Computed values

## P42/nmc tetragonal ZrO2, Sr on 3.12% of cation sites, compensating O vacancies on 1.56% of O sites, 0% biaxial strain relative to the polar phase's (001) plane, lowest-energy orientation for this phase, one Zr31SrO63 SQS cell
PBEsol results
remark: the same calculation in r2SCAN+rVV10 missed its lab check; the tetragonal cell has distorted in this method
energy relative to the polar orthorhombic Pca2_1 film: 22.9 meV per formula unit

## pyridine adsorbed on dried amorphous SiO2, with strained, exposed Si and 1.4 free OH per nm², undissociated, 0.69 molecules/nm²
RPA@PBEsol//r2SCAN+rVV10 results
remark: the same calculation in CCSD(T)-corrected RPA+rSE missed its lab check; one small patch, and a learned potential made the glass; the surface is metastable, as it has a lower form
E_slab+ads − E_slab − E_ads,free: -1.74 eV

## one Zn atom on free-standing monolayer GaSe with one Se vacancy in the upper face
HSE06+rVV10 on r2SCAN+rVV10 geometries results
remark: the same calculation in r2SCAN+rVV10 missed its lab check; may not be converged
saddle-point energy for passing through, measured from the free-atom limit: 0.97 eV
relative energy of the pass-through transition state (zero: adatom on pristine sheet): 1.13 eV

## bare anatase TiO2(101) surface, reaction Ti(HCOO)3* + HCOOH(g) → Ti(HCOO)4* + H* (on O) at a top Ti atom (originally bonded to 5 O), periodic surface cell, 1.55 nm² in area
ωB97M-V//r2SCAN+rVV10 results
remark: not checked against measurements; a state may be metastable; the last uptake includes an O atom's return to its site
energy of reaction for ligand uptake: -1.24 eV

## NiO bulk phase (Fm-3m), etch reaction NiO(s) + 2 Hhfac(g) → Ni(hfac)2(g) + H2O(g)
RPBE//r2SCAN+rVV10 results
remark: only r2SCAN+rVV10 has a lab check's verdict; a structure isn't fully relaxed; another spin state is close in energy
total reaction energy per atom removed: -0.85 eV

## Cu (Fm-3m), C-H pair (interstitial C and interstitial H), 108-site supercell, 4.38 Å apart, sharing no host neighbours, C beside 6 Cu, H beside 6 Cu
r²SCAN results
change in relaxation volume upon pair formation: 0.0 Å³
maximum host-atom displacement: 0.12 Å
partial charge on carbon from Bader analysis: -0.93 e
minimum C-Cu distance: 1.90 Å
partial charge on hydrogen from Bader analysis: -0.28 e
minimum H-Cu distance: 1.82 Å

## Cl⁺ fragment ion production via e⁻ + CuCl(NH3) → Cu(NH3) + Cl⁺ + 2e⁻ in the gas phase
ωB97M-V//ωB97X-D3(BJ) results
remark: not checked against measurements
thermochemical threshold E_th(0 K): 17.99 eV

## hydroxylated (0001) surface of α-Al2O3 with a bridging OH density of 15.3 nm⁻², reaction O-H* + O-SiH2Cl* → (O)2SiH2* + HCl (later ligand exchange; following O-H* + SiH2Cl2 → O-SiH2Cl* + HCl; the grafted Si is bonded to one O of the surface), slab model with a 1.37 nm² lateral cell
r2SCAN+rVV10 results
remark: this method missed its lab check on barriers
E_a: 0.52 eV
reverse barrier from an intermediate: 0.18 eV
overall activation energy, largest rise from any state to a later one, with desorption included: 0.82 eV

## HI adsorbed on TiN(111), with a full layer of NH in the places of the next N, coverage 1.08 per nm², intact
r2SCAN+rVV10 results
remark: an idealized termination; at best metastable, as a reacted form is lower in r2SCAN+rVV10
deformation energy of the substrate: 0.05 eV
distortion energy of the adsorbate, E_dist,ads: 0.01 eV
interaction energy of the deformed adsorbate and surface: -0.42 eV
non-local van der Waals contribution to the adsorption energy: -0.18 eV
change in zero-point vibrational energy on adsorption: 0.02 eV
highest-frequency harmonic mode of the adsorbate: 1954 cm⁻¹

## gas-phase reaction ReCp(C2H4)(CO)2 → ReCp(C2H4)(CO) + CO
PBE0-D3(BJ) results
initial-state Re-C bond length for the ligand that is lost: 1.894 Å
total Mayer-Wiberg bond order to the leaving ligand: 1.19
inverse compliance constant of the breaking bond: 406 N/m
Q_Bader(L), L = leaving ligand, reactant geometry: -0.34 e
D_e (frozen fragment geometries): 339 kJ/mol

## reaction TiI4* + SiI3* → TiI3* + SiI4* on Si-terminated TiSi(210) (axes b < c < a)
RPBE//rev-vdW-DF2 results
remark: this method puts whole depositions too far uphill; an adsorbate has partly split
reaction energy E_rxn, non-interacting separate adsorbates: 0.18 eV

## diamond cubic Si (Fd-3m), interstitial Re, charge 0, spin 1/2, about D2 symmetry, nucleus: Si with 4 Si at 2.35 to 2.36 Å, 4.5 Å from the atom with the most spin, mean of 4 alike, the higher in isotropic coupling's size of 2 such
DD-PBE0 on HSE06 geometries results
remark: sensitive to the k-mesh; the isotropic part lacks core polarization
A_iso(²⁹Si): -22.7 MHz
²⁹Si dipolar hyperfine coupling T (A∥ = a_iso + 2T): -0.61 MHz